* As vacancy near the Al2O3/In0.5Ga0.5As(001) interface with As termination, depth 3.8 Å into In0.5Ga0.5As from interface 1 (top As-terminated In0.5Ga0.5As(001)/Al2O3 interface), bonded to 2 Ga and 2 In: TASK (remark: one site in one model; a metastable level in HSE06; includes a wider rearrangement of the stack; not converged with the cell's size; the same calculation in HSE06 missed its lab check) 0/-1 trap level above the In0.5Ga0.5As valence band edge 0.37 eV, -1/-2 trap level above the In0.5Ga0.5As valence band edge 0.45 eV
* aqueous PAA + HF oxidation of the Ge–Si bond of Ge(OH)3–SiH3, a SiGe cluster model, extra explicit H2O: 3, etchant: 1 M and preassociated, oxidation: multistep: PBE0-D3(BJ)/SMD//B3LYP-D4 (remark: this method missed its lab check; in ωB97M-V/SMD it lies below a neighboring minimum, so is no barrier from that side) Gibbs free energy change at 25 °C from the isolated reactants to the third transition state (transfer of hydrogen) 37.6 kJ/mol, Gibbs free energy of TS6 relative to the free reactants at 25 °C (H transfer) -1.8 kJ/mol
* β-trisilicon tetranitride, C_N–V_N, 3-fold Si-coordinated N site (mean distance 1.74 Å) and 3-fold Si-coordinated N site (mean distance 1.74 Å), total magnetic moment 1 μB for q = -1 and 0 μB for q = -2, metastable configuration for q = -1: DD-r²SCAN (remark: the pair isn't bound at some charges; such values missed their lab check) vertical luminescence energy for conduction-band electron capture, initial defect charge -1 1.66 eV, optical ionization energy (vertical) for electron detrapping from charge -2 3.73 eV, Eem^vert (h⁺ capture, initial q = -2) 3.22 eV, vertical optical ionization energy, hole to the valence band, initial charge state -1 5.29 eV
* Hf (hafnium metal) (space group P63/mmc, No. 194), Li diffusion by exchange with a vacancy, substitutional on the Hf site, paired with V_Hf: optB86b-vdW on r²SCAN geometries (remark: not checked against measurements) migration energy in the (001) plane 0.84 eV, upper bound on the migration barrier for three-dimensional diffusion 0.94 eV, highest saddle-point energy for solute jumps, relative to the most stable solute–vacancy pair 0.61 eV, Eb(solute–vacancy), with Eb > 0 for attraction 0.01 eV
* SiC (space group F-43m), Cr on Si's site at the Si core of the 90° Shockley partial, Burgers vector 1/6⟨112⟩, line along ⟨110⟩, glide plane (111), core structure: glide set, with the double-period reconstruction, one defect per 12.3 Å of line: r2SCAN shortest interatomic distance from Cr in the bulk crystal (charge state 0) 1.95 angstrom, Lowdin charge of Cr, bulk defect in charge state 0 1.10 e, Hirshfeld moment on the Cr atom in the bulk crystal (q = 0) 1.93 Bohr magnetons, ΔV_rel (bulk, q = 0) 2.9 Å3
* gas-phase ion-pair formation e⁻ + Y(iPr)Cl2 → Y(iPr)Cl⁺ + Cl⁻ + e⁻: CCSD(T)//ωB97X-D3(BJ) (remark: not checked against measurements) thermodynamic energy threshold E_thr at 0 K 7.52 eV
* fluorinated bixbyite In2O3(111) with 3.4 F/nm², ligand transfer F* + SiCl2(CH3)2 → Cl* + SiFCl(CH3)2, which hands Cl to a top In atom (originally bonded to 3 O and 3 F), surface unit cell of 1.78 nm²: RPBE//r²SCAN+rVV10 (remark: r2SCAN+rVV10 missed its lab check on barriers; a more strongly bound state lies off this path; the reagent may bind far more strongly at the surface's O) overall barrier including desorption (largest rise from any state to a later one) 1.69 eV
* a-InGaZnO4, O atom (bonded to 2 In and 2 Ga; 2.80 Å from the defect) at an O vacancy with one H 4.1 Å away (charge -1; as H on metal; the missing O was bonded to 2 Ga and 1 Zn; the metals nearest to the vacant site are In at 2.0 Å, In at 2.1 Å, In at 2.4 Å, Ga at 2.8 Å and Ga at 3.5 Å): HSE06 on r²SCAN geometries (remark: such values missed their lab check; a learned potential made the glass; it may ionize in a larger cell; metals trap two of the electrons, and in HSE06 such forms are almost never as stable as charge +1) ¹⁷O QCC (C_Q) -2.06 MHz
* the reaction N2O* → NO* + N* on Ir(111) precovered with 9.7 O per nm², 1.03 nm² cell: RPBE//rev-vdW-DF2 (remark: the layer rearranges into a higher form than its reference, and a lower one may exist; the search may have missed a lower arrangement of the layer; it binds differently on the clean surface) change in transition-state energy from the clean surface, with both energies relative to the gas 1.36 eV
* hydroxylated m-HfO2(-111) with 2.3 terminal OH, 2.3 bridging OH and 2.3 H2O per nm², surface Hf atom (bonded to 6 O, and to O of the adsorbate; 2.0 Å below the adsorbate-free surface's top heavy atom) beside adsorbed atomic O, at a coverage of 0.76/nm²: r²SCAN ΔSCF on r²SCAN+rVV10 geometries (remark: its lab check passed, but had no case like this; its calibration, in a metal, may not carry over; less sure for a transition metal in a compound) Hf 4f7/2 BE (vs. E_vac of the adsorbate-free surface, one-point calibration to experiment) 20.91 eV
* polar orthorhombic (Pca21) HfO2 with Si on 3.12% of the cation sites and Ti on 3.12% of the cation sites, stress-free, one quasi-random Hf30SiTiO64 cell, uniform polarization reversal with oxygen crossing the cation planes, through Pbcm: PBEsol (remark: not checked against measurements) ferroelectric switching barrier 168.4 meV per formula unit, ΔE(reversed − initial), same dopant site occupancy -0.3 meV per formula unit, half the switched polarization along c 73.8 μC/cm²
* non-crystalline Ta2O5 carrying 4.7 OH per nm² of surface, O atom (in C3H8AlO2; bonded to C and Al; accepting an H bond from O) of the adsorbed product of the step O-AlMe(OiPr)* + H2O → O-Al(OH)(OiPr)* + CH4 (earlier: AlMe2(OiPr) monomer binds at O-H and loses Me as CH4), at a coverage of 0.79/nm²: PBEsol ΔSCF on r²SCAN+rVV10 geometries (remark: its lab check passed, but had no case like this; one small patch, and a learned potential made the glass; the surface is metastable, as it has a lower form; the product may have lower forms) O 1s BE (vs. E_vac of the adsorbate-free surface, one-point calibration to experiment) 535.85 eV, oxygen 1s core-electron binding energy shift (ΔCEBE) from the same level in the substrate 0.51 eV
* α-cristobalite SiO2(101) with 4.9 Q³ silanols/nm², Se atom (in C5H14OSbSeSi; bonded to Si and Sb) of the adsorbed product of the step O-Sb(OEt)2* + Se(SiMe3)2 → O-Sb(OEt)(Se(SiMe3))* + SiMe3(OEt) (earlier: Sb(OEt)3 binds at O-H and loses OEt as EtOH), at a coverage of 0.61/nm²: r²SCAN on r²SCAN+rVV10 geometries (remark: the product may have lower forms) Bader effective charge of selenium in the ground state -0.95 e
* reaction Si3H8* → SiH3SiH2* + SiH3* on Si-terminated IrSi(011) (axes b < a < c) precovered with 5.1 F per nm², 1.57 nm² surface supercell: harmonic transition-state theory on rev-vdW-DF2 (remark: this method missed its lab check on clean surfaces' barriers; the surface itself rearranges; any barrier to entering the layer is left out; only an estimate, as no saddle converged; further bonds break past the saddle) log₁₀ of the reaction probability per gas-surface collision at 300 °C, without blocking by the layer -0.6
* cobalt interstitial in amorphous Ta2O5, q = 0, mean over supercells: r2SCAN (remark: not checked against measurements; a learned potential made the glass; charge or spin leaves the guest in some cells; an electronic state is unsure) overall barrier to travel 10 Å from the most stable position 0.90 eV
* amorphous Ga-Zn oxide (Ga:Zn = 1:5), O atom (bonded to 1 Ga and 3 Zn at 1.82 to 2.07 Å), defect-free, quenched sample 5: r2SCAN (remark: such values missed their lab check; a learned potential made the glass) ¹⁷O QCC (C_Q) -2.91 MHz, quadrupolar asymmetry 0.68
* bare CoSi2(111), ending in a Si-Co-Si trilayer, ordered monolayer of the thiol C8H18S (R-SH → RS* + ½ H2, R = octyl), 3.28 molecules/nm², 2 per cell: BEEF-vdW on rev-vdW-DF2 geometries (remark: not checked against measurements) reaction energy per molecule relative to the uncoated surface and gas-phase molecules (negative = favorable) -1.63 eV, substrate workfunction (WF) before SAM deposition 5.37 eV
* In-Zn-O in the amorphous phase (In:Zn at. ratio 2:1), Zn atom (bonded to 4 O; 3.78 Å from the defect) at interstitial H (charge +1; as a hydroxyl; nearest metals Zn at 2.4 Å, Zn at 2.5 Å, Zn at 2.5 Å, In at 2.8 Å and Zn at 2.9 Å): r2SCAN (remark: such values missed their lab check; a learned potential made the glass) C_Q(⁶⁷Zn) 20.3 MHz, quadrupolar asymmetry 0.13
* dissociation of Zn(acac)* into Zn* and acac* on Pt(111), acac: acetylacetonate: RPBE//rev-vdW-DF2 activation barrier relative to the adsorbed reactant 1.15 eV
* Ga_Si substitutional defect near the Si3N4/Al0.25Ga0.75N interface, polar-face model, 5.0 Å into the amorphous Si3N4 from interface 2, the N face, (000-1), of Al0.25Ga0.75N against Si3N4, at a site bonded to 4 N, Fermi level at the VBM of Al0.25Ga0.75N, against α-Ga and Si: HISS (remark: one site in one model; a hybrid's energy for a metal is a doubtful reference; not checked against measurements) E^f (q = 0) 2.16 eV, E^f (q = -1) 4.88 eV
* Zn2SnO4 (P4122) with a 3.12% Ga fraction on the Zn sublattice (7.7×10²⁰ cm⁻³), periodically repeated neutral dopants, site with 6 O neighbors and point symmetry 2, r2SCAN lattice constants of the pristine host, no SOC: TASK on r²SCAN geometries (remark: the same calculation in HSE06 missed its lab check; another form is close in energy, and other methods may prefer it) Fermi level position above the VBM 3.713 eV, increase in the optical absorption threshold energy 0.812 eV, optical effective mass of electrons m*_opt 0.415 m_e, unscreened plasma frequency 1.60 eV
* amorphous InGaZnO_x (In/Ga/Zn molar ratio 5/1/6), In atom (with a share of the trapped electrons; neighbours O at 2.25, 2.26, 2.34, 2.34 and 2.43 Å; nearest metal Zn at 2.97 Å; 2.41 Å from the defect) at interstitial H (charge -1; as a hydroxyl; nearest metals Zn at 2.4 Å, In at 2.4 Å, Zn at 2.4 Å, In at 2.5 Å and Zn at 2.9 Å): r²SCAN ΔSCF (remark: not checked against measurements; a learned potential made the glass; the structure isn't a minimum in HSE06; it may ionize in a larger cell; metals trap two of the electrons, and in HSE06 such forms are almost never as stable as charge +1; without the cell's charged background, about 0.2 eV higher per unit of positive charge) EB(In 3d) − ⟨EB(In 3d, defect-free film)⟩ -0.73 eV
* S/Ge(100), coverage 9.4 S nm⁻², adsorbed on the clean p(2×2) buckled-dimer reconstruction, removal of one surface atom as GeS(g), surface unit cell of 1.28 nm²: HSE06//r²SCAN+rVV10 (remark: not checked against measurements; a rebuilt layer, which a real surface needn't reach; an upper bound) lowest removal energy found among the sites, with any ligands supplied by the surface 2.63 eV
* In-Ga-O in the amorphous phase (In:Ga at. ratio 1:2), O atom (bonded to 2 In and 2 Ga; 2.30 Å from the defect) at an O vacancy holding one H (charge +1; as H on metal; the missing O was bonded to 1 In and 3 Ga; nearest metals Ga at 1.9 Å, Ga at 1.9 Å, Ga at 2.2 Å, In at 2.3 Å and Ga at 3.4 Å): r2SCAN (remark: not checked against measurements; a learned potential made the glass; without the cell's charged background, about 0.2 eV higher per unit of positive charge; with the core hole its sign may differ) O 1s binding energy shift in the initial-state approximation, relative to the O mean in the pristine film 0.20 eV, ΔEB(O 1s, initial state) with respect to the same site in the defect-free cell 0.30 eV